Simulation summary

formula & system & theory & remark & QTAIM charge of the attacked Ga center [e] & Bader charge on the leaving O atom [e] \\
\hline
a-InGaZnO$_{4}$ & reaction Ga-O + NH3 → Ga-NH2 + H-O of one molecule with one Ga-O bond, at one 1.84 Å bond picked as typical, with the attacked Ga bonded to 4 O, and the leaving O to 2 Ga and 1 Zn at angles of 118° and 122° to the bond, before the molecule comes & r2SCAN+rVV10 & a learned potential made the glass & 1.86 & -1.28 \\